Calculated properties

Ti4AuSbN2 [P-6m2], neutral Sb vacancy defect (v_Sb), relative to the pure elements, supercell of 32 atoms by HSE06 (remark: doubtful: it includes the strain energy of another functional's geometry) -> ΔEf 0.50 eV
TiMnRuAl [F-43m], (110) face, film 4.2 angstroms in thickness by MS-B86bl (remark: doubtful: it includes the strain energy of another functional's geometry) -> surface formation energy 2.10 J/m²
YPt3Ni2 [P6/mmm], neutral H interstitial, 36-atom cell by N12 -> electronic DOS in a window of about ±0.4 eV centered on the Fermi energy 0.874 states/eV per atom
LiNbO3-type zinc tin trioxide [R3c], Mg atom occupying a Zn lattice site (Mg_Zn), on 1 of 8 sublattice sites by HSE06 (remark: doubtful: it includes the strain energy of another functional's geometry) -> ΔE_sub -2.70 eV
HfPd6Ag [P4/mmm] by PBEsol -> electronic DOS in a window of about ±0.4 eV centered on the Fermi energy 0.800 states/eV per atom
CaP (calcium monophosphide) [P-62m] by r²SCAN -> median optical transition energy 4.416 eV
In5Bi2Te [Fmm2], neutral Bi vacancy defect (v_Bi), periodic cell with 32 atoms by PBEsol -> electronic DOS in a window of about ±0.4 eV centered on the Fermi energy 0.437 states/eV per atom
K2CdGeO4 [I-4] by r2SCAN+D3(BJ)-ATM -> V/N 16.3 Å³/atom